DFT results

ZnRh$_2$Ba$_2$(11-20) surface (space group #166), film 8.9 angstroms in thickness / GAM / electronic DOS in a window of about ±0.2 eV centered on the Fermi energy 0.794 states/eV per atom
Sn$_2$Ga$_2$In$_3$(100) surface (space group #12), film 10.2 angstroms in thickness / HSE (remark: doubtful) / electronic DOS in a window of about ±0.2 eV centered on the Fermi energy 0.359 states/eV per atom
Hf$_3$Te$_2$ (space group #139), substitutional Ti on the Hf site (Ti$_{Hf}$) (10-fold site), 3.7% Ti doping / r²SCAN+rVV10 / electronic DOS in a window of about ±0.4 eV centered on the Fermi energy 0.524 states/eV per atom
CuAu$_3$Pd$_2$ (space group #12), substitutional Cd on the Pd site (Cd$_{Pd}$) (site 1 of 3), substituted fraction x = 1/12 / GGA-PBEsol / electronic DOS in a window of about ±0.4 eV centered on the Fermi energy 0.397 states/eV per atom